Calculated properties

## cubic yttrium oxide, Ca atom occupying an Y lattice site next to a Ge atom occupying an Y lattice site (Ca_{Y}–Ge_{Y}), charge +1, spin 1/2, on the Y site with 6 O at a mean 2.28 Å and the Y site with 6 O at a mean 2.28 Å, about C1 symmetry, nucleus: Ca with 6 O at 2.32 to 2.60 Å, part of the defect, 2.38 Å from the atom with the most spin
PBEsol on HSE06 geometries results
remark: the isotropic part lacks core polarization
⁴³Ca Fermi-contact hyperfine constant: 2.31 MHz
anisotropic ⁴³Ca hyperfine constant b (A∥ = a + 2b): -0.10 MHz

## β-gallium oxide (C2/m, #12), Ca atom occupying a Ga lattice site next to a F atom occupying an O lattice site (Ca_{Ga}–F_{O}), charge +1, spin 1/2, on the O site with 3 Ga at a mean 1.91 Å and the Ga site with 6 O at a mean 2.00 Å, about C1 symmetry, nucleus: Ca with 5 O at 2.13 to 2.31 Å and 1 F at 2.24 Å, part of the defect, 2.31 Å from the atom with the most spin
PBEsol on HSE06 geometries results
remark: the isotropic part lacks core polarization
⁴³Ca Fermi-contact hyperfine constant: 2.17 MHz
anisotropic ⁴³Ca hyperfine constant b (A∥ = a + 2b): -0.25 MHz

## monoclinic zirconia, Ca atom occupying a Zr lattice site next to a Cl atom occupying an O lattice site (Ca_{Zr}–Cl_{O}), charge -2, spin 1/2, on the O site with 3 Zr at a mean 2.09 Å, about C1 symmetry, nucleus: Ca with 6 O at 2.21 to 2.45 Å and 1 Cl at 2.66 Å, part of the defect, 3.63 Å from the atom with the most spin
DD-PBE0 on HSE06 geometries results
remark: the isotropic part lacks core polarization
⁴³Ca Fermi-contact hyperfine constant: 0.16 MHz
anisotropic ⁴³Ca hyperfine constant b (A∥ = a + 2b): 0.05 MHz

## wurtzite GaN (P63mc), Be on Ga's site next to Ca on Ga's site, charge -1, spin 1/2, about C1 symmetry, nucleus: Ca with 4 N at 2.20 to 2.25 Å, part of the defect, 2.25 Å from the atom with the most spin
HSE results
remark: the isotropic part lacks core polarization
⁴³Ca Fermi-contact hyperfine constant: -24.3 MHz
anisotropic ⁴³Ca hyperfine constant b (A∥ = a + 2b): -6.88 MHz

## sapphire (alumina), Ca atom occupying an Al lattice site (Ca_{Al}), charge 0, spin 1/2, about C1 symmetry, nucleus: Ca with 6 O at 2.08 to 2.31 Å, part of the defect, 2.15 Å from the atom with the most spin
PBEsol on HSE06 geometries results
remark: the isotropic part lacks core polarization
⁴³Ca Fermi-contact hyperfine constant: -4.57 MHz
anisotropic ⁴³Ca hyperfine constant b (A∥ = a + 2b): -4.44 MHz

## wurtzite AlN (P63mc), Ca on Al's site next to Zn on Al's site, charge +1, spin 3/2, about Cs symmetry, nucleus: Ca with 5 N at 2.19 to 2.74 Å, part of the defect, 2.22 Å from the atom with the most spin
DD-PBE0 on HSE06 geometries results
remark: a state with opposed spins is lower; the ground state is unsure; the isotropic part lacks core polarization
⁴³Ca Fermi-contact hyperfine constant: -21.9 MHz
anisotropic ⁴³Ca hyperfine constant b (A∥ = a + 2b): 2.50 MHz